{"formula": "epsilon-Ti2N", "sg": "P42/mnm", "case": "(001) surface, 4.6 Å film", "xc": "r2SCAN", "density of states N(E) averaged over approximately EF ± 0.2 eV [states/eV per atom]": 0.967}
{"formula": "VAlBi(0001) slab", "sg": "P3112, no. 151", "case": "4.8 Å film", "xc": "PBE", "density of states N(E) averaged over approximately EF ± 0.2 eV [states/eV per atom]": 0.756, "spin polarisation near the Fermi level [%]": 11.94, "maximum local spin moment [μ_B]": 0.155}
{"formula": "NiCuAl2(110) slab", "sg": "P4/mmm, no. 123", "case": "6.1 Å film", "xc": "PBEsol", "density of states N(E) averaged over approximately EF ± 0.2 eV [states/eV per atom]": 0.413}
{"formula": "Au2Cu", "sg": "P-3m1", "case": "(0001) surface, 6.6 Å film", "xc": "PW91", "remark": "doubtful: the k-mesh, or the interpolation on it, may be too coarse", "density of states N(E) averaged over approximately EF ± 0.2 eV [states/eV per atom]": 0.298}